Computed values

Within r2SCAN, Zr2NiPdCu2Al2 [P-4m2] is found to have an unscreened Drude plasma frequency ħω_p of 3.52 eV, a smallest eigenvalue of the unscreened plasma frequency tensor of 3.45 eV, a lowest volume plasmon energy Ep of 15.08 eV, a solar absorptance αs (opaque) of 48 %, a luminous transmittance T_lum for a 10 nm thin film of 34 % and a hyperbolic spectral bandwidth Δ(ħω) of 0.00 eV.
MnSe₅ [P2/m, #10] was studied in r²SCAN+rVV10, where its mean net atomic charge of Mn from Bader analysis equals 1.14 e and its mean net atomic charge of Se from Bader analysis equals -0.23 e.
Rb₂KCrI₆ [R3̄, #148] was studied in r²SCAN+U+rVV10, where its magnetic moment on the chromium atom equals 3.19 μB and its magnetic moment on the iodine atom equals -0.05 μB.
Within r2SCAN, Zr₃Fe₈In [R3m, #160] is found to have a formation enthalpy of -0.17 eV/atom.